r²SCAN+rVV10 gives CsAg3Br6 [P1, #1] an average Cs Bader charge of 0.85 e, an average Ag Bader charge of 0.61 e and an average Br Bader charge of -0.44 e.
r²SCAN+rVV10 gives CsRaTaS4 [P2_1/m, #11] an average Cs Bader charge of 0.84 e, an average Ra Bader charge of 1.54 e, an average Ta Bader charge of 2.03 e and an average S Bader charge of -1.10 e.
r²SCAN gives FrKN4 [I41/amd] an average Fr Bader charge of 0.79 e, an average K Bader charge of 0.84 e and an average N Bader charge of -0.41 e.
r²SCAN gives Sc3RuAl3Sn2 [P-62m, #189] an average Sc Bader charge of 1.52 e, an average Ru Bader charge of -3.89 e, an average Al Bader charge of 1.23 e and an average Sn Bader charge of -2.17 e.
r²SCAN+rVV10 predicts that C16H13BrO2S [P-1, #2] has an average C Bader charge of 0.02 e, an average H Bader charge of 0.06 e, an average O Bader charge of -1.24 e, an average S Bader charge of 1.38 e and an average Br Bader charge of -0.07 e.
r²SCAN gives Sc4RuAl3 [P4/mmm, #123] an average Sc Bader charge of 1.37 e, an average Ru Bader charge of -1.88 e and an average Al Bader charge of -1.20 e.
r²SCAN gives LiAg2GaF6 [P2_1/c, #14] an average Li Bader charge of 0.93 e, an average Ag Bader charge of 0.81 e, an average Ga Bader charge of 2.19 e and an average F Bader charge of -0.79 e.
r²SCAN+rVV10 gives RbK4AuP2 [P6_3/mmc, #194] an average Rb Bader charge of 0.73 e, an average K Bader charge of 0.73 e, an average Au Bader charge of -0.70 e and an average P Bader charge of -1.47 e.
r²SCAN predicts that YTiNi [P4/nmm, #129] has an average Y Bader charge of 1.37 e, an average Ti Bader charge of 1.05 e and an average Ni Bader charge of -2.43 e.
r²SCAN+rVV10 gives C12H15ClN2OS [P-1, #2] an average C Bader charge of 0.24 e, an average H Bader charge of 0.07 e, an average O Bader charge of -1.12 e, an average N Bader charge of -1.32 e, an average S Bader charge of 0.04 e and an average Cl Bader charge of -0.28 e.
r²SCAN gives LaMgReO6 [P312] an average La Bader charge of 2.31 e, an average Mg Bader charge of 1.76 e, an average Re Bader charge of 3.15 e and an average O Bader charge of -1.20 e.
r²SCAN gives LaNiGa [C2/m, #12] an average La Bader charge of 1.31 e, an average Ni Bader charge of -0.76 e and an average Ga Bader charge of -0.55 e.
r²SCAN gives CaCo4Sn6 [I-42m, #121] an average Ca Bader charge of 1.36 e, an average Co Bader charge of -0.48 e and an average Sn Bader charge of 0.10 e.
r²SCAN gives Rh3In [I4/mmm] an average Rh Bader charge of -0.26 e and an average In Bader charge of 0.79 e.
r²SCAN+rVV10 predicts that K2VP2S7 [C2/m, #12] has an average K Bader charge of 0.85 e, an average V Bader charge of 1.55 e, an average P Bader charge of 1.51 e and an average S Bader charge of -0.90 e.
r²SCAN gives Cu4SBr3 [Pmn2_1, #31] an average Cu Bader charge of 0.59 e, an average S Bader charge of -0.79 e and an average Br Bader charge of -0.52 e.
r²SCAN predicts that Mg2Au4InSn [R-3m, #166] has an average Mg Bader charge of 1.65 e, an average Au Bader charge of -1.11 e, an average In Bader charge of 0.67 e and an average Sn Bader charge of 0.48 e.
r²SCAN predicts that monoclinic YO(OH) has an average Y Bader charge of 2.24 e, an average O Bader charge of -1.40 e and an average H Bader charge of 0.56 e.
r²SCAN gives NaCu2NbS4 [Ama2] an average Na Bader charge of 0.90 e, an average Cu Bader charge of 0.49 e, an average Nb Bader charge of 1.79 e and an average S Bader charge of -0.92 e.
r²SCAN gives Y2CrO6 [C2/c] an average Y Bader charge of 2.26 e, an average Cr Bader charge of 2.18 e and an average O Bader charge of -1.12 e.
r²SCAN predicts that PtSe2 [Cmcm, #63] has an average Pt Bader charge of 0.10 e and an average Se Bader charge of -0.05 e.
r²SCAN+rVV10 gives GaAlP2S8 [P222, #16] an average Ga Bader charge of 1.35 e, an average Al Bader charge of 2.36 e, an average P Bader charge of 1.47 e and an average S Bader charge of -0.83 e.
r²SCAN gives La2MgPt3Ga4 [P-4m2, #115] an average La Bader charge of 1.61 e, an average Mg Bader charge of 1.51 e, an average Pt Bader charge of -1.57 e and an average Ga Bader charge of 0.00 e.
r²SCAN predicts that Ta4Nb3 [R-3m] has an average Ta Bader charge of -0.12 e and an average Nb Bader charge of 0.17 e.
r²SCAN gives CsUP3O11 [P2_1/c, #14] an average Cs Bader charge of 0.93 e, an average U Bader charge of 3.18 e, an average P Bader charge of 3.88 e and an average O Bader charge of -1.43 e.
r²SCAN predicts that LiGdYbS3 [C2/m, #12] has an average Li Bader charge of 0.89 e, an average Gd Bader charge of 1.86 e, an average Yb Bader charge of 1.62 e and an average S Bader charge of -1.45 e.
r²SCAN gives URh6Pb [P4/mmm, #123] an average U Bader charge of 1.48 e, an average Rh Bader charge of -0.34 e and an average Pb Bader charge of 0.59 e.
r²SCAN predicts that ThCoGa [P-62m] has an average Th Bader charge of 1.37 e, an average Co Bader charge of -0.99 e and an average Ga Bader charge of -0.38 e.
r²SCAN gives BaSrHfO4 [I4mm, #107] an average Ba Bader charge of 1.53 e, an average Sr Bader charge of 1.61 e, an average Hf Bader charge of 2.65 e and an average O Bader charge of -1.45 e.
r²SCAN+rVV10 gives AuGeTe [Pmn2_1, #31] an average Au Bader charge of -0.47 e, an average Ge Bader charge of 0.54 e and an average Te Bader charge of -0.08 e.
r²SCAN+rVV10 gives Fr3TlCl4 [P2/c] an average Fr Bader charge of 0.86 e, an average Tl Bader charge of 0.74 e and an average Cl Bader charge of -0.83 e.
r²SCAN gives HgZn2S3 [Fdd2] an average Hg Bader charge of 0.59 e, an average Zn Bader charge of 0.97 e and an average S Bader charge of -0.84 e.